First-principles data

Task: estimate the optB88-vdW//PBE0-D3(BJ) result for the gas-phase reaction CH3CH(CH3)CH3 → CH3CHCH3 + CH3.
Answer: reaction enthalpy at 298 K 348.9 kJ/mol

Task: estimate the r²SCAN result for heavily doped InAs (F-43m) with 1.56% substitution of As by Te ([Te] = 2.8×10²⁰ cm⁻³) (host at its undoped r2SCAN+rVV10 lattice constants, with regularly spaced neutral dopants) (remark: the same calculation in HSE06 missed its lab check).
Answer: change from spin-orbit coupling in the optical effective mass (undoped host with as many electrons in rigid bands) 0.0 %